Nb2RuAl3 (P6_3/mmc) by r2SCAN → V/N 15 A^3/atom
Ba3Zn10In (Immm) by r2SCAN → number of 5p electrons per barium atom in filled states 6.0, occupied Ba 5p band center relative to the Fermi level -13.59 eV, number of 3d electrons per zinc atom in filled states 10, occupied Zn 3d band center relative to the Fermi level -7.40 eV, number of 5s electrons per indium atom in filled states 1.7, occupied In 5s band center relative to the Fermi level -5.32 eV
Y12Co6Ag (Im-3) by r2SCAN → bulk modulus B_0 49 GPa
Ba4Y2Cu6O13 (Fmmm) by HSE06 → largest absolute integrated magnetization in any Cu atomic sphere 0.67 Bohr magnetons